Calculated properties

| crystal | symmetry | case | functional | remark | result |
|---|---|---|---|---|---|
| Ba2GaNbO6 | P4/mmm | -0.8% uniaxial strain along [100] | HSE | doubtful | directionally averaged hole effective mass (harmonic mean) 1.424 m₀ |
| zinc-blende mercury telluride | - | -3% biaxial strain in the (110) plane, other dimensions held | r2SCAN-L | - | ΔE vs. the undeformed cell 18.43 meV per atom; average in-plane stress (tensile positive) -2.825 GPa |
| KIrS2 | P63/mmc | - | SCAN | - | average electron effective mass 0.42 m₀ |
| K3TaSe4 | I-42m | - | GGA-PBEsol | doubtful | directionally averaged hole effective mass (harmonic mean) 3.694 m₀ |